## PtOSe (space group P3m1, trigonal)
rVV10 results
remark: doubtful: the gap is so narrow that the bands may be crossed or inverted
computed energy gap: 0.0 eV

## D03 Fe3Co (space group Fm-3m)
MACE-MPA-0 (machine-learned potential) results
Hill shear modulus: 107.4 GPa
isotropic Young's modulus in the Voigt–Reuss–Hill (VRH) scheme: 275.2 GPa
mixing energy relative to Fe and Co in the Im$\bar{3}$m structure: -45.88 meV per atom
ν (Hill average): 0.281
v$_{L}$ (polycrystal): 6.646 km/s
transverse elastic wave velocity in the polycrystal: 3.667 km/s

## RhAl3 (space group P4/mmm), (110) surface, 4.0 Å film
LDA results
computed energy gap: 0.0 eV

## AuNiSb$_{2}$(11$\bar{2}$0) surface (space group P$\bar{3}$m1, trigonal), 6.3 Å thick layer
PBE results
average nearest-neighbor distance: 2.619 Å
height difference between the highest and lowest nuclei in the film: 4.245 Å
minimum distance between any two atoms: 2.538 Å